{"compound": "trigonal Hf2ZrS3Se3", "space_group": "P3m1", "system": "2 GPa", "method": "DD-PBE0", "calculated band gap [eV]": 0.7}
{"compound": "Cu3Au-type Pt3Pb", "method": "DFT-HSE06", "remark": "without LO-TO splitting", "ω_max(Γ) [cm-1]": 156}
{"compound": "gahnite (ZnAl2O4)", "lab value": "refractive index 1.805 (spinel, at 589 nm, artificial)", "method": "DFT-PBEsol", "softest optical mode frequency at q = 0 (negative if unstable) [cm-1]": 187.5, "average ε∞": 3.484, "long-wavelength refractive index n∞ averaged over polarisation directions": 1.867, "linear birefringence (e-ray index minus o-ray index)": 0.000}
{"compound": "tetragonal Sr2CaRuS6", "space_group": "I4/m", "method": "DFT-PBEsol", "enthalpy of formation [eV/atom]": -1.2}
{"compound": "monoclinic InAl3GaPAs4", "space_group": "Cm", "method": "DFT-r2SCAN", "cell volume per atom [Å^3/atom]": 23}
{"compound": "rhombohedral MgHfN2", "space_group": "R-3m", "method": "DFT-HSE06", "cell volume per atom [Å^3/atom]": 11}
{"compound": "monoclinic Ge4Sn2S4TeSe", "space_group": "Cm", "system": "(001)-plane biaxial strain: -0.5%", "method": "DFT-PBEsol", "cell volume per atom [Å^3/atom]": 22}
{"compound": "tetragonal FrNa2AsSe4", "space_group": "I-42m", "method": "PET-MAD-S 1.6 (machine-learned potential)", "second-order elastic constant C44 [GPa]": 3.98, "Poisson's ratio from the Hill-averaged bulk and shear moduli": 0.360, "polycrystalline longitudinal sound velocity [km s⁻¹]": 2.681, "transverse elastic wave velocity in the polycrystal [km s⁻¹]": 1.255, "Debye temperature derived from elastic moduli [K]": 130.4}
{"compound": "BeZn2S2Se", "space_group": "I-4m2", "method": "SOGGA", "effective mass of electrons [mₑ]": 0.19}
{"compound": "MgZnCd2Te2Se2", "space_group": "Cm", "method": "DFT-r2SCAN", "calculated band gap [eV]": 1.3}
{"compound": "BeHgMgSe3", "space_group": "Imm2", "method": "r2SCAN+rVV10", "directionally averaged hole effective mass (harmonic mean) [mₑ]": 0.351}
{"compound": "ZnPd2In", "space_group": "Fm-3m", "method": "DFT-HSE06", "enthalpy of formation [eV/atom]": -0.7}
{"compound": "MgSrAu2Zn2", "space_group": "P-3m1", "method": "HSE12", "density of states within about 0.2 eV of the Fermi energy [states/eV per atom]": 0.291}
{"compound": "orthorhombic CaRhAg", "space_group": "Imma", "method": "DFT-HSE06", "remark": "doubtful: it includes the strain energy of another functional's geometry", "enthalpy of formation [eV/atom]": -0.3}
{"compound": "triclinic LiAgIn2Se3Te", "space_group": "P1", "method": "DFT-r2SCAN", "remark": "without LO-TO splitting", "ω_max(Γ) [cm-1]": 323}
{"compound": "orthorhombic MgHg3Se3Te", "space_group": "Pmm2", "method": "DFT-PBEsol", "cell volume per atom [Å^3/atom]": 29}